First-principles data

Task: estimate the DFT (PBEsol) result for KNaCdTe2 (space group I-4m2, No. 119) (remark: doubtful).
Answer: mean electronic dielectric constant ε∞ 6.562 and mean long-wavelength refractive index 2.562